First-principles data

a free-standing (101) film of 6 cation layers cut from tetragonal (P42/nmc) ZrO2 (indexed on a 3.6 × 3.6 × 5.2 Å cell, bare, doped with 1 Zn for Zr and 1 O vacancy per 45 Å² cell, dopants in the second cation layer) was studied in LDA on r2SCAN+rVV10 geometries (remark: the same calculation in r2SCAN+rVV10 missed its lab check; the doped film is only metastable with the dopants in the middle; includes a rearrangement of a face with the dopants in the middle), where its Zn segregation energy relative to the central layer of the film, negative for favorable segregation equals -1.115 eV per Zn.